Compound  Space group  Case  Method  Remark  VBM depth below vacuum [eV]
ordered Mg₀.₂₅Hg₀.₂₅Zn₀.₅S  No. 156  (112̄0) slab, 9.8 Å thick layer  DFT (PBEsol)  -  5.94
ordered HgS₀.₅Se₀.₅  No. 156  (112̄0) slab, 4.3 Å thick layer  PBE+D4  -  5.65
NiNbO₄  No. 13  (001) slab, 5.0 Å thick layer  hybrid DFT (HSE06)  doubtful: this k-mesh is coarse for a metal  8.18
InGa5Se6  -  sheet  PBE0@PBE  doubtful  6.65